Within dielectric-dependent r²SCAN hybrid on r²SCAN geometries, the perfect screw dislocation in AlAs (F-43m) (Burgers vector 1/2⟨110⟩, line along ⟨110⟩, core structure: shuffle set, in the middle of a six-membered ring, dipole array with cores 20 Å apart) (remark: not checked against measurements) is found to have a dislocation line energy (core + elastic) of 0.838 eV/Å.